DFT results

| Crystal | Space group | Case | Theory | Remark | CBM effective mass [mₑ] | observed |
|---|---|---|---|---|---|---|
| SrCaCu4O4 | I-4m2 | +2.25% shear strain between [100] and [001] | LDA | doubtful: the cells may differ in a second way, such as a distortion that only some of them made, so their differences needn't come from the stated change | 0.48 | - |
| Al4CO4 | Cmc21, #36 | [010], [100] shear strain component = +6.75% | LAK | - | 0.40 | - |
| vacancy-ordered double perovskite Cs2PtCl6 | Fm-3m, #225 | -0.8% axial strain in the [110] direction | vdW-DF3-opt1 | doubtful | 0.71 | - |
| TeAsI | P21/m, #11 | +2.4% biaxial (100) strain at constant perpendicular cell length | PBEsol+D3(BJ) | doubtful | 0.25 | - |
| C16H16N2O4 | P-1, #2 | - | rVV10 | doubtful | 5.13 | - |
| SrZnGe2O6 | R-3 | - | LDA | - | 0.36 | - |
| LiAgPb2S3 | Cm, #8 | with the lattice vectors of NaLiPb2S3 | PBEsol | - | 0.37 | - |
| C20H8S2 | P21/c, #14 | pressurized to 1.5 GPa | SCAN+rVV10 | doubtful: the result may have an error that comes from the set-up or the analysis | 7.21 | - |
| TiSeO | P31, #144 | - | TASK | - | 1.54 | - |
| Pb3Cd2Se5 | R-3m | - | r2SCAN | - | 0.19 | - |
| AgIrS2 | P-3m1, #164 | - | r2SCAN+D3(BJ) | - | 0.28 | - |
| Ba4YSbO8 | Cmmm | - | vdW-DF-C09 | - | 0.40 | - |
| K2TaNbO6 | Cm, #8 | +1% axial strain in the [001] direction | PBEsol | - | 0.57 | - |
| ZnTe | P6422, #181 | -3.6% (11-20) biaxial strain | HLE17 | - | 0.09 | unstrained ZnTe (cubic (Td), F-43m): electron mass 0.12 m_e (single crystal) |
| C10H4F3NO2S | P21/c, #14 | pressurized to 2 GPa | LDA | doubtful | 6.70 | - |
| SrPdF6 | R-3, #148 | - | GLLB-SC | doubtful | 5.65 | - |
| Rb4OsO4 | C2/m, #12 | - | mBEEF | doubtful | 4.30 | - |
| BaAgBiTe3 | P21/m, #11 | - | r2SCAN | - | 0.25 | - |
| Ge20H46N2O2Zn2 | P-1, #2 | - | LDA | - | 0.88 | - |
| GaAl4As4Sb | Imm2, #44 | -1.5% (001) biaxial strain | r2SCAN | doubtful | 0.35 | - |
| BaCaCu4O6 | P21/m, #11 | - | r2SCAN | - | 1.08 | - |
| AuAlTe2 | I-42d | - | PBEsol | doubtful: the gap is so narrow that the bands may be inverted | 0.03 | - |
| Ba3As2O8 | R-3m | - | TASK | - | 0.52 | - |
| Hf2Ag2ZnF14 | C2/m, #12 | - | PBEsol | doubtful: the gap is so narrow that the bands may be inverted | 1.47 | - |